{"formula": "HfSn2S2Se4", "sg": "P3m1", "xc": "rVV10", "C33 [GPa]": 35.49, "C44 [GPa]": 8.66, "Voigt-Reuss-Hill Poisson ratio ν_VRH": 0.266}
{"formula": "LaYGa2Zn2", "sg": "P-3m1, no. 164", "xc": "PBEsol", "C33 [GPa]": 97.95, "C44 [GPa]": 58.92, "ħω_p (directional average) [eV]": 3.463, "free-carrier plasma energy in the ab plane [eV]": 3.962, "c-axis Drude plasma frequency [eV]": 2.142, "orientation-averaged ρλ product [10⁻¹⁶ Ω m²]": 19.10}
{"formula": "Ga5As4Sb", "sg": "I-4", "xc": "PBEsol", "C33 [GPa]": 102.9, "C44 [GPa]": 51.06, "Voigt-Reuss-Hill Poisson ratio ν_VRH": 0.244, "HV (empirical estimate) [GPa]": 6.076, "aggregate compressional wave velocity VP [km s⁻¹]": 4.694, "transverse acoustic velocity vT in polycrystalline form [km s⁻¹]": 2.733}
{"formula": "YInAl2N4", "sg": "I-4, no. 82", "xc": "PBEsol", "C33 [GPa]": 165.4, "C44 [GPa]": 98.04, "Voigt-Reuss-Hill Poisson ratio ν_VRH": 0.336, "aggregate compressional wave velocity VP [km s⁻¹]": 6.873, "transverse acoustic velocity vT in polycrystalline form [km s⁻¹]": 3.418, "Debye temperature from elastic constants [K]": 483.5}
{"formula": "ZrMoN", "sg": "P4/nmm, no. 129", "xc": "PBEsol", "C33 [GPa]": 490.7, "C44 [GPa]": 114.4, "ħω_p (directional average) [eV]": 5.167, "free-carrier plasma energy in the ab plane [eV]": 5.171, "c-axis Drude plasma frequency [eV]": 5.160, "orientation-averaged ρλ product [10⁻¹⁶ Ω m²]": 11.55}
{"formula": "ZnRuAs", "sg": "P4/nmm, no. 129", "xc": "HSE06", "C33 [GPa]": 265.5, "C44 [GPa]": 48.91, "Voigt-Reuss-Hill Poisson ratio ν_VRH": 0.289, "aggregate compressional wave velocity VP [km s⁻¹]": 5.336, "transverse acoustic velocity vT in polycrystalline form [km s⁻¹]": 2.908, "Debye temperature from elastic constants [K]": 384.9}
{"formula": "delafossite CuGaO2", "xc": "PBEsol", "C33 [GPa]": 497.3, "C44 [GPa]": 30.35, "Voigt-Reuss-Hill Poisson ratio ν_VRH": 0.335, "aggregate compressional wave velocity VP [km s⁻¹]": 6.302, "transverse acoustic velocity vT in polycrystalline form [km s⁻¹]": 3.139, "Debye temperature from elastic constants [K]": 472.3}
{"formula": "MgRh2NiC", "sg": "P4/mmm, no. 123", "xc": "PBEsol", "C33 [GPa]": 350.9, "C44 [GPa]": 76.88, "Voigt-Reuss-Hill Poisson ratio ν_VRH": 0.296, "aggregate compressional wave velocity VP [km s⁻¹]": 6.540, "transverse acoustic velocity vT in polycrystalline form [km s⁻¹]": 3.523, "Debye temperature from elastic constants [K]": 509.1}
{"formula": "Ti4C2SnP", "sg": "P-6m2, no. 187", "xc": "PBEsol", "C33 [GPa]": 320.6, "C44 [GPa]": 133.1, "Voigt-Reuss-Hill Poisson ratio ν_VRH": 0.216, "aggregate compressional wave velocity VP [km s⁻¹]": 7.594, "transverse acoustic velocity vT in polycrystalline form [km s⁻¹]": 4.570, "Debye temperature from elastic constants [K]": 633.6}
{"formula": "CaPdGa6", "sg": "P4/mmm, no. 123", "xc": "HSE06", "C33 [GPa]": 127.8, "C44 [GPa]": 31.39, "Voigt-Reuss-Hill Poisson ratio ν_VRH": 0.309, "aggregate compressional wave velocity VP [km s⁻¹]": 4.279, "transverse acoustic velocity vT in polycrystalline form [km s⁻¹]": 2.251, "Debye temperature from elastic constants [K]": 280.2}
{"formula": "Rb2SeCl4Br2", "sg": "I4/mmm, no. 139", "xc": "PBEsol+D3(BJ)-ATM", "C33 [GPa]": 27.74, "C44 [GPa]": 13.52, "Voigt-Reuss-Hill Poisson ratio ν_VRH": 0.272, "aggregate compressional wave velocity VP [km s⁻¹]": 2.945, "transverse acoustic velocity vT in polycrystalline form [km s⁻¹]": 1.649, "Debye temperature from elastic constants [K]": 181.7}
{"formula": "Hf3N", "sg": "R-3c", "xc": "PBEsol", "C33 [GPa]": 265.8, "C44 [GPa]": 95.59, "Voigt-Reuss-Hill Poisson ratio ν_VRH": 0.272, "aggregate compressional wave velocity VP [km s⁻¹]": 4.516, "transverse acoustic velocity vT in polycrystalline form [km s⁻¹]": 2.527, "Debye temperature from elastic constants [K]": 326.2}
{"formula": "Zr2TiVN4", "sg": "P3m1, no. 156", "xc": "PBEsol", "C33 [GPa]": 574.5, "C44 [GPa]": 89.62, "Voigt-Reuss-Hill Poisson ratio ν_VRH": 0.291, "aggregate compressional wave velocity VP [km s⁻¹]": 8.218, "transverse acoustic velocity vT in polycrystalline form [km s⁻¹]": 4.458, "Debye temperature from elastic constants [K]": 680.4}
{"formula": "MoPd3Zn2", "sg": "P4/mmm", "xc": "PBEsol", "C33 [GPa]": 238.1, "C44 [GPa]": 110.1, "ħω_p (directional average) [eV]": 5.298, "free-carrier plasma energy in the ab plane [eV]": 5.431, "c-axis Drude plasma frequency [eV]": 5.021, "orientation-averaged ρλ product [10⁻¹⁶ Ω m²]": 10.92}
{"formula": "SrMg2Lu", "sg": "P4/mmm, no. 123", "xc": "PBEsol", "C33 [GPa]": 40.56, "C44 [GPa]": 27.05, "ħω_p (directional average) [eV]": 3.770, "free-carrier plasma energy in the ab plane [eV]": 4.093, "c-axis Drude plasma frequency [eV]": 3.022, "orientation-averaged ρλ product [10⁻¹⁶ Ω m²]": 12.77}
{"formula": "LaScPt2Ge2", "sg": "P-3m1, no. 164", "xc": "HSE06", "C33 [GPa]": 172.4, "C44 [GPa]": 48.62, "Voigt-Reuss-Hill Poisson ratio ν_VRH": 0.297, "aggregate compressional wave velocity VP [km s⁻¹]": 4.463, "transverse acoustic velocity vT in polycrystalline form [km s⁻¹]": 2.398, "Debye temperature from elastic constants [K]": 294.7}
{"formula": "FeAlGe", "sg": "P4/nmm, no. 129", "xc": "PBEsol", "C33 [GPa]": 291.3, "C44 [GPa]": 61.28, "Voigt-Reuss-Hill Poisson ratio ν_VRH": 0.269, "aggregate compressional wave velocity VP [km s⁻¹]": 6.333, "transverse acoustic velocity vT in polycrystalline form [km s⁻¹]": 3.562, "Debye temperature from elastic constants [K]": 489.9}
{"formula": "LaCu2P2", "sg": "I4/mmm", "xc": "PBEsol", "C33 [GPa]": 130.4, "C44 [GPa]": 49.38, "ħω_p (directional average) [eV]": 4.564, "free-carrier plasma energy in the ab plane [eV]": 3.672, "c-axis Drude plasma frequency [eV]": 5.958, "orientation-averaged ρλ product [10⁻¹⁶ Ω m²]": 16.42}
{"formula": "CaRu2Al3", "sg": "P4/mmm, no. 123", "xc": "PBEsol", "C33 [GPa]": 146.3, "C44 [GPa]": 76.89, "Voigt-Reuss-Hill Poisson ratio ν_VRH": 0.232, "aggregate compressional wave velocity VP [km s⁻¹]": 6.141, "transverse acoustic velocity vT in polycrystalline form [km s⁻¹]": 3.628, "Debye temperature from elastic constants [K]": 473.1}
{"formula": "LaRu2Ga2B", "sg": "P4/mmm, no. 123", "xc": "PBEsol", "C33 [GPa]": 252.8, "C44 [GPa]": 80.37, "ħω_p (directional average) [eV]": 2.776, "free-carrier plasma energy in the ab plane [eV]": 2.683, "c-axis Drude plasma frequency [eV]": 2.953, "orientation-averaged ρλ product [10⁻¹⁶ Ω m²]": 28.80}
{"formula": "Sc3Ni2Cd", "sg": "P4/mmm", "xc": "r2SCAN", "C33 [GPa]": 113.7, "C44 [GPa]": 54.54, "Voigt-Reuss-Hill Poisson ratio ν_VRH": 0.306, "aggregate compressional wave velocity VP [km s⁻¹]": 5.117, "transverse acoustic velocity vT in polycrystalline form [km s⁻¹]": 2.704, "Debye temperature from elastic constants [K]": 345.9}
{"formula": "Zr4InO2Se", "sg": "P-6m2, no. 187", "xc": "PBEsol", "C33 [GPa]": 223.6, "C44 [GPa]": 76.40, "Voigt-Reuss-Hill Poisson ratio ν_VRH": 0.322, "aggregate compressional wave velocity VP [km s⁻¹]": 5.312, "transverse acoustic velocity vT in polycrystalline form [km s⁻¹]": 2.721, "Debye temperature from elastic constants [K]": 357.6}
{"formula": "K2BaO2", "sg": "P-3m1, no. 164", "xc": "BEEF-vdW", "C33 [GPa]": 13.45, "C44 [GPa]": 16.29, "Voigt-Reuss-Hill Poisson ratio ν_VRH": 0.234, "aggregate compressional wave velocity VP [km s⁻¹]": 3.306, "transverse acoustic velocity vT in polycrystalline form [km s⁻¹]": 1.949, "Debye temperature from elastic constants [K]": 224.7}
{"formula": "La4Cd3Ga", "sg": "R-3m, no. 166", "xc": "PBEsol", "C33 [GPa]": 96.59, "C44 [GPa]": 15.56, "Voigt-Reuss-Hill Poisson ratio ν_VRH": 0.340, "aggregate compressional wave velocity VP [km s⁻¹]": 3.264, "transverse acoustic velocity vT in polycrystalline form [km s⁻¹]": 1.608, "Debye temperature from elastic constants [K]": 177.1}